DFT results

| Crystal | Space group | System | Theory | Remark | Result |
|---|---|---|---|---|---|
| RuCoNiSi6 | I4mm | - | PW91 | - | density of states within about 0.2 eV of the Fermi energy 0.349 states/eV per atom |
| RuCo3 | C2/m | - | DFT (PBE) | - | density of states within about 0.2 eV of the Fermi energy 1.670 states/eV per atom; avg. Fermi velocity vF 2.412 10⁵ m/s; spin polarization ratio near the Fermi energy -18.57 %; maximum local spin moment 1.416 μ_B |
| 3R β-In2Se3 | - | (0001) biaxial strain, ε = -1.5% | optB88-vdW | doubtful | density of states within about 0.2 eV of the Fermi energy 0.102 states/eV per atom |
| MoRuN2 | P3m1 | - | DFT (PBEsol) | - | density of states within about 0.2 eV of the Fermi energy 0.667 states/eV per atom |